Calculated properties

## Cd₃SbCl₃ (Pm, no. 6)
DFT-PBEsol results
hole mass (harmonic mean over directions): 0.210 m_e
shear modulus (Hill average): 5.38 GPa
Young's modulus (Hill average): 14.00 GPa
Poisson's ratio (Hill average): 0.301
longitudinal speed of sound in a polycrystal: 2.151 km/s

## NaHS (Aem2, no. 39), keeping the AgHS lattice
rev-vdW-DF2 results
hole mass (harmonic mean over directions): 1.100 m_e

## AlNbF₈ (Amm2, no. 38)
r2SCAN+D3(BJ) results
remark: doubtful
hole mass (harmonic mean over directions): 8.902 m_e

## Cs₆GaBAs₄ (C2, no. 5)
DFT-HSE06 results
remark: doubtful
hole mass (harmonic mean over directions): 1.883 m_e

## CdSiO₃ (P2₁/c, no. 14), +1% uniaxial strain parallel to [010]
PBEsol+D3 results
remark: doubtful
hole mass (harmonic mean over directions): 3.158 m_e

## Cd₂BiPO₆ (Cmc2₁, no. 36)
DFT-PBEsol results
remark: doubtful
hole mass (harmonic mean over directions): 2.691 m_e

## BaSr₂CaSn₂Ti₂O₁₂ (R3m, no. 160)
r2SCAN+rVV10 results
hole mass (harmonic mean over directions): 1.205 m_e

## Cd3Zn2Se3TeS (Cm)
DFT-PBEsol results
hole mass (harmonic mean over directions): 0.484 m_e

## Ba₂SnTe₃ (P-3m1, no. 164)
mBEEF results
remark: doubtful
hole mass (harmonic mean over directions): 2.670 m_e

## Bi₂GaS₄I (C2/m, no. 12), keeping the Bi₂InS₄I lattice
DFT-r2SCAN results
hole mass (harmonic mean over directions): 0.875 m_e

## Ac2SeTeF2 (P-3m1)
DFT-r2SCAN results
hole mass (harmonic mean over directions): 0.545 m_e
shear modulus (Hill average): 40.83 GPa
Young's modulus (Hill average): 103.3 GPa
elastic constant C11: 142.0 GPa
elastic constant C12: 62.57 GPa

## CaSn₂Te₃ (Immm, no. 71)
DFT (LDA) results
remark: doubtful
hole mass (harmonic mean over directions): 0.110 m_e